Simulation summary

[rMS-RPBEl] BiLuO2 (space group R-3m) (remark: doubtful: it includes the strain energy of another functional's geometry): heat of formation = -2.22 eV atom⁻¹
[mBEEF] SZr3 (space group P6_322): heat of formation = -0.80 eV atom⁻¹
[SevenNet-l3i5 (machine-learned potential)] LaSi2SrZn2 (space group P-3m1): heat of formation = -0.57 eV atom⁻¹
[MACE-MPA-0 (machine-learned potential)] Ge4Ni4Pt3 (space group P3m1): heat of formation = -0.30 eV atom⁻¹
[TM] In2GaSbAs4 (space group I-42m) (remark: doubtful: it includes the strain energy of another functional's geometry): heat of formation = 0.01 eV atom⁻¹
[vdW-DF-cx] Cu3KLiNaP2 (space group R3m): heat of formation = -0.33 eV atom⁻¹
[r²SCAN] stannite Cu2CdGeSe4 (space group I-42m): heat of formation = -0.42 eV atom⁻¹
[mBEEF] Au2LaPbZn (space group P4/nmm) (remark: doubtful: it includes the strain energy of another functional's geometry): heat of formation = -0.64 eV atom⁻¹
[PET-OMat-S+D3(BJ) (machine-learned potential)] CGe (space group R3m): heat of formation = 0.33 eV atom⁻¹
[PET-OMat-S (machine-learned potential)] CSi (space group P3m1): heat of formation = 0.49 eV atom⁻¹; vs experiment: CSi (phase not stated): formation enthalpy -65.3 kJ/mol (298 K)
[HSE] CSc3Zn (space group Cmcm): heat of formation = -0.47 eV atom⁻¹
[GGA-PBEsol] SScSe (space group P-1): heat of formation = -1.56 eV atom⁻¹
[MACE-MPA-0 (machine-learned potential)] CoCuRhTa (space group F-43m): heat of formation = -0.23 eV atom⁻¹
[optB88-vdW] CNZr4 (space group Cmmm) (remark: doubtful: it includes the strain energy of another functional's geometry): heat of formation = -1.12 eV atom⁻¹
[r²SCAN] Ge2SiZr (space group Pmm2): heat of formation = 0.32 eV atom⁻¹
[GGA-PBEsol] AsB4Ga2In2P7 (space group P1), P1 ordered phase, 32% dissimilar pairs (remark: doubtful: a label or description may not fit the structure that was computed): heat of formation = -0.12 eV atom⁻¹